Simulation summary

| Crystal | Space group | System | Theory | Remark | Result |
|---|---|---|---|---|---|
| dimer-reconstructed Si0.5Ge0.5(100) bearing OH on Si and H on Ge in all dimers, in an alternating left-right pattern along the row | - | C atom (in C2H5Zn; bonded to 2 H, C and Zn) of the adsorbed product of the step O-H* + ZnEt2 → O-ZnEt* + C2H6, coverage 0.82 per nm² | r2SCAN on r2SCAN+rVV10 geometries | one random arrangement of the alloy; the product may have lower forms | ground-state Bader charge of C -0.28 e; net Bader charge of the core-ionized carbon atom, core-hole charge included -1.15 e; Bader electron gain ΔN of the adsorbate in response to core ionization (overestimates the transferred charge) 0.19 |
| pristine Cu(111) | - | C atom (bonded to H and 2 C; one of 5 alike) of intact adsorbed SiPh(OMe)3, coverage 0.67 per nm² | r2SCAN on r2SCAN+rVV10 geometries | - | ground-state Bader charge of C -0.08 e; net Bader charge of the core-ionized carbon atom, core-hole charge included -1.28 e; Bader electron gain ΔN of the adsorbate in response to core ionization (overestimates the transferred charge) 0.83; highest minus lowest initial-state C 1s core-level shift (CLS) among like atoms 0.23 eV |
| (2×2)-O_fcc/Ir(111) at θ_O = 0.25 | - | C atom (bonded to 3 H and C) of intact adsorbed EtCOOH, coverage 0.98 per nm² | r2SCAN on r2SCAN+rVV10 geometries | at best metastable, as a reacted form is lower; the hole is probably overscreened in this small cell | net Bader charge of the core-ionized carbon atom, core-hole charge included -1.10 e; Bader electron gain ΔN of the adsorbate in response to core ionization (overestimates the transferred charge) 0.25 |
| fluorinated (001) surface of monoclinic HfO2 with a bridging F coverage of 7.6 nm⁻² | - | C atom (bonded to 4 F) of intact adsorbed CF4, coverage 0.95 per nm² | r2SCAN on r2SCAN+rVV10 geometries | one of several forms of this termination; the surface is metastable, as it has a lower form | ground-state Bader charge of C 2.62 e; net Bader charge of the core-ionized carbon atom, core-hole charge included 1.56 e; Bader electron gain ΔN of the adsorbate in response to core ionization (overestimates the transferred charge) 0.06 |
| dried amorphous SiO2, with strained, exposed Si and 1.4 free OH per nm² | - | C atom (bonded to 2 H and 2 C; C-C 1.51 to 1.52 Å) of intact adsorbed (benzene)(1,3-cyclohexadiene)ruthenium, coverage 0.69 per nm² | r2SCAN on r2SCAN+rVV10 geometries | one small patch, and a learned potential made the glass; the surface is metastable, as it has a lower form | ground-state Bader charge of C 0.07 e; net Bader charge of the core-ionized carbon atom, core-hole charge included -1.06 e; Bader electron gain ΔN of the adsorbate in response to core ionization (overestimates the transferred charge) 0.09 |
| pristine InP (110) facet | - | C atom (in C2H6N; bonded to 3 H and N; one of 2 alike) of reacted Sn(NMe2)4 (split into C6H18N3Sn (on In) and C2H6N (on P)), coverage 0.68 per nm² | r2SCAN on r2SCAN+rVV10 geometries | other products may be lower | ground-state Bader charge of C 0.39 e; net Bader charge of the core-ionized carbon atom, core-hole charge included -0.78 e; Bader electron gain ΔN of the adsorbate in response to core ionization (overestimates the transferred charge) 0.20 |
| 4H-silicon carbide | P6_3mc, No. 186 | boron-chlorine pair (B_{C}–Cl_{C}), 4H polytype, charge -2, on the C site with 4 Si at 1.88 to 1.90 Å and the C site with 4 Si at 1.89 Å | r²SCAN | - | Bader effective charge of an individual C atom at a distance of 5.6 Å from the defect center -2.74 e |
| β-Si3N4(0001) termination carrying 6.0 NH2 + 6.0 NH per nm² | - | C atom (in a molecule with no bond to the surface; bonded to 2 H, O and C; one of 4 alike) of intact adsorbed Si(OEt)4, coverage 0.67 per nm² | r2SCAN on r2SCAN+rVV10 geometries | - | ground-state Bader charge of C 0.48 e; net Bader charge of the core-ionized carbon atom, core-hole charge included -0.57 e; Bader electron gain ΔN of the adsorbate in response to core ionization (overestimates the transferred charge) 0.06; highest minus lowest initial-state C 1s core-level shift (CLS) among like atoms 0.21 eV |
| bare NiSi(010), in the setting Pnma, whose b is the shortest axis | - | C atom (bonded to 3 H and Si; one of 3 alike) of intact adsorbed SiMe3(OH), coverage 0.89 per nm² | r2SCAN on r2SCAN+rVV10 geometries | the thin slab distorts; the surface is metastable, as it has a lower form | ground-state Bader charge of C -0.81 e; highest minus lowest initial-state C 1s core-level shift (CLS) among like atoms 0.17 eV |
| bare cubic TaN(100), distorted | - | C atom (bonded to 2 H, N and C; one of 4 alike) of intact adsorbed Hf(NEtMe)4, coverage 0.65 per nm² | r2SCAN on r2SCAN+rVV10 geometries | the thin slab distorts; the surface is metastable, as it has a lower form | ground-state Bader charge of C 0.36 e; highest minus lowest initial-state C 1s core-level shift (CLS) among like atoms 0.41 eV |
| Ru(0001), with a full layer of H in fcc hollows | - | C atom (in a molecule with no bond to the surface; bonded to 3 H and C; one of 2 alike) of intact adsorbed SiMe3(NEt2), coverage 0.99 per nm² | r2SCAN on r2SCAN+rVV10 geometries | at best metastable, as a reacted form is lower | ground-state Bader charge of C -0.01 e; net Bader charge of the core-ionized carbon atom, core-hole charge included -1.10 e; Bader electron gain ΔN of the adsorbate in response to core ionization (overestimates the transferred charge) 0.23 |
| hydroxylated α-Al2O3(1-102), with 4.1 terminal OH and 4.1 bridging OH per nm² | - | C atom (bonded to 3 H and C) of intact adsorbed EtOH, coverage 0.82 per nm² | r2SCAN on r2SCAN+rVV10 geometries | - | ground-state Bader charge of C 0.00 e; net Bader charge of the core-ionized carbon atom, core-hole charge included -1.11 e; Bader electron gain ΔN of the adsorbate in response to core ionization (overestimates the transferred charge) 0.09 |
| pristine GaAs (110) facet | - | C atom (bonded to 3 H and N; one of 8 alike) of intact adsorbed Ti(NMe2)4, coverage 0.74 per nm² | r2SCAN on r2SCAN+rVV10 geometries | - | ground-state Bader charge of C 0.31 e; net Bader charge of the core-ionized carbon atom, core-hole charge included -0.76 e; Bader electron gain ΔN of the adsorbate in response to core ionization (overestimates the transferred charge) 0.28; highest minus lowest initial-state C 1s core-level shift (CLS) among like atoms 0.37 eV |
| ZrO2(-111) (monoclinic, clean surface) | - | C atom (bonded to 2 H, C and Al; C-C 1.54 Å, C-Al 1.98 Å) of intact adsorbed AlEt3, coverage 0.75 per nm² | r2SCAN on r2SCAN+rVV10 geometries | - | ground-state Bader charge of C -0.60 e; net Bader charge of the core-ionized carbon atom, core-hole charge included -1.28 e; Bader electron gain ΔN of the adsorbate in response to core ionization (overestimates the transferred charge) 0.11 |
| pristine AlN (10-10) facet | - | C atom (in C2H6N; bonded to 3 H and N; C-N 1.45 Å) of reacted HfCp(NMe2)3 (split into C9H17HfN2 (on Al and N) and C2H6N (on Al)), coverage 0.59 per nm² | r2SCAN on r2SCAN+rVV10 geometries | other products may be lower | ground-state Bader charge of C 0.37 e; net Bader charge of the core-ionized carbon atom, core-hole charge included -0.77 e; Bader electron gain ΔN of the adsorbate in response to core ionization (overestimates the transferred charge) 0.15 |
| bare Ge(100) in the p(2×2) buckled-dimer reconstruction | - | C atom (in CH3; bonded to 3 H, and to Ge of the surface; one of 2 alike) of the adsorbed product of the step InMe2* → InMe* + Me* (earlier: InMe3 dissociates at its bond to Me), coverage 0.78 per nm² | r2SCAN on r2SCAN+rVV10 geometries | the product may have lower forms | ground-state Bader charge of C -0.27 e; net Bader charge of the core-ionized carbon atom, core-hole charge included -1.20 e; Bader electron gain ΔN of the adsorbate in response to core ionization (overestimates the transferred charge) 0.40; highest minus lowest initial-state C 1s core-level shift (CLS) among like atoms 0.14 eV |